Compound	Case	Method	Remark	Reaction energy per molecule relative to the uncoated surface and gas-phase molecules (negative = favorable) [eV]
clean Al(111) single-crystal surface	ordered monolayer of the carboxylic acid C5H10O2 (R-COOH → RCOO* + ½ H2, R = butyl), 2-molecule cell, 4.15 molecules/nm²	r²SCAN+rVV10 on rev-vdW-DF2 geometries	not checked against measurements; a thicker slab binds a little more weakly	-2.02